HSEsol predicts that hexagonal TiZnGa [P6_3/mmc, No. 194] has a volume of 14.7 Å^3/atom.